Calculated properties

formula & symmetry & case & method & remark & result \\
\hline
GaAl2PAs2 & No. 156 & +2.25% (0001) biaxial strain, out-of-plane dimension fixed & GGA-PBE & without LO-TO splitting & highest optical phonon frequency at Γ 406 1/cm \\
Mo2S3Se & No. 156 & - & LAK & - & harmonic average of the effective mass of holes over crystal directions 0.733 m_0 \\
Ba3Ga3Si2NbO14 & No. 150 & - & LAK & doubtful: it includes the strain energy of another functional's geometry & ΔE_f -2.95 eV atom⁻¹ \\
KNbO3 & No. 6 & - & GW (G0W0 from LDA) & - & calculated minimum vertical band gap 4.224 eV \\
GeSi2N4 & R3m & +2.4% uniaxial strain along [1-100], other dimensions held & LDA & - & calculated minimum vertical band gap 2.276 eV \\
Ta2WN3 & No. 174 & - & LDA & - & ρ 14.99 g/cm3; average nearest-neighbor distance 2.054 Å; unit cell dimension a 5.120 Å; lattice parameter c 2.868 Å; mean distance between the tungsten site and the 6 closest atoms 2.122 Å \\
CrGe2S3 & Immm & +2.4% uniaxial strain along [001] & r²SCAN+rVV10 & - & density of states N(E) averaged over approximately E_F ± 0.2 eV 0.248 states/eV per atom; spin polarization near the Fermi level 99.71 %; highest spin moment of any atom 3.709 Bohr magnetons \\
Fe2CoNi & No. 123 & +0.5% strain applied along the [001] axis & LAK & - & magnetic moment 2.13 Bohr magnetons per atom \\